Compound	Space group	System	Functional	Remark	Formation enthalpy [eV/atom]
Ru<sub>2</sub>Co<sub>4</sub>Cu	R3m, No. 160	-	optPBE-vdW	doubtful: it includes the strain energy of another functional's geometry	0.20
HfFeZn<sub>4</sub>	F-43m, No. 216	-	DFT (PBEsol)	-	-0.12
Li2Ba7Sn2P12O40	P-1	-	MS-PBEl	doubtful: it includes the strain energy of another functional's geometry	-2.52
TiSn<sub>3</sub>S<sub>6</sub>Se<sub>2</sub>	C2, No. 5	-	DFT (PBEsol)	-	-0.57
Sr<sub>3</sub>AsClBr<sub>2</sub>	P4/mmm, No. 123	-	DFT-LDA	doubtful: it includes the strain energy of another functional's geometry	-2.08
K2NiF4-type Ba<sub>2</sub>ZrO<sub>4</sub>	-	-	MS1	-	-3.26
Zn<sub>2</sub>HfGeO<sub>6</sub>	R3, No. 146	-	r2SCAN meta-GGA	-	-2.34
TiVN<sub>2</sub>	R-3m, No. 166	-	MACE-MPA-0 (machine-learned potential)	-	-1.41
UCu<sub>2</sub>Si<sub>2</sub>	P4/nmm, No. 129	-	HSE06 hybrid DFT	doubtful: it includes the strain energy of another functional's geometry	-0.47
Cu<sub>4</sub>Ag<sub>3</sub>In<sub>3</sub>Sn<sub>2</sub>	R3m, No. 160	-	optPBE-vdW	doubtful: it includes the strain energy of another functional's geometry	0.11
Pd4In3Sn2Sb	P3m1	-	SevenNet-l3i5 (machine-learned potential)	-	-0.41
LiMgFeO<sub>3</sub>	Imm2, No. 44	-	r2SCAN meta-GGA	-	-2.30
SnV<sub>2</sub>S<sub>6</sub>	C2/m, No. 12	ferromagnetically ordered	OFR2	doubtful: it includes the strain energy of another functional's geometry	-0.79
CaNiSi<sub>3</sub>	Cmmm, No. 65	-	r2SCAN meta-GGA	-	-0.49
Sc<sub>2</sub>AgGa<sub>2</sub>	P4/mbm, No. 127	-	HSE06 hybrid DFT	-	-0.57
TiRuAl	Amm2, No. 38	-	rev-vdW-DF2	-	-0.40
ordered SrNi<sub>2</sub>Mg<sub>1.5</sub>Zn<sub>1.5</sub>	P2/m, No. 10	-	PET-OMat-S (machine-learned potential)	-	-0.16
Cu<sub>2</sub>HfSSe<sub>2</sub>	C2/m, No. 12	-	HSE06 hybrid DFT	-	-0.96
FePdS<sub>2</sub>	P-6m2, No. 187	-	HSE06 hybrid DFT	-	-0.26
Zr<sub>2</sub>HfCu<sub>3</sub>	P4/mmm, No. 123	-	r²SCAN+rVV10	doubtful: the cells may be in different spin or electronic states, so their differences needn't come from the stated change	-0.10
SrGeS<sub>2</sub>O<sub>8</sub>	R-3m, No. 166	-	HSE06 hybrid DFT	-	-1.79
Pt<sub>3</sub>NiSe<sub>8</sub>	R-3m, No. 166	-	r²SCAN+D3(BJ)	-	-0.39
ordered Cd<sub>0.75</sub>Hg<sub>0.25</sub>Se	Pmm2, No. 25	-	SevenNet-l3i5 (machine-learned potential)	-	-0.52
Ag<sub>4</sub>SeF<sub>2</sub>	P2<sub>1</sub>/m, No. 11	-	DFT (PBEsol)	-	-0.53